1. zincblende GaAs, complex formed by Ga on the As site and As on the Ga site (Ga_As–As_Ga), charge +1, spin 1/2, about Cs symmetry, nucleus: As with 3 As at 2.47 Å and 1 Ga at 2.52 Å, part of the defect, 2.52 Å from the atom with the most spin: PBEsol on HSE06 geometries (remark: probably depends on the cell's size; sensitive to the k-mesh) quadrupole coupling constant e²qQ/h of ⁷⁵As -106 MHz, spin-up minus spin-down electron count in the atom's Voronoi cell 0.007 electrons